Simulation summary

| Compound | Symmetry | Case | Method | Remark | Result |
|---|---|---|---|---|---|
| ordered Cs0.75Rb0.25SnSb | Cm | - | r²SCAN | - | mean distance from Sb to its 3 nearest neighbours 2.941 Å |
| CdPbAs2 | I-42d | - | PET-MAD-S 1.6 (machine-learned potential) | - | shear modulus (Hill average) 19.55 GPa; Young's modulus (Hill average) 51.86 GPa; elastic constant C11 65.24 GPa; elastic constant C12 42.02 GPa; elastic constant C13 41.76 GPa; elastic constant C33 66.15 GPa |
| tantalum niobium boride (TaNbB3) | C2/m | m/n superlattice, m = 2, n = 2 | r²SCAN-L | doubtful: it includes the strain energy of another functional's geometry | formation energy -0.7 eV per atom |
| Ag2 Al1 Cl6 Fe1 I2 | P1 | m/n superlattice, m = 2, n = 2 | HSE | - | largest spin moment on one atom 3.965 μB |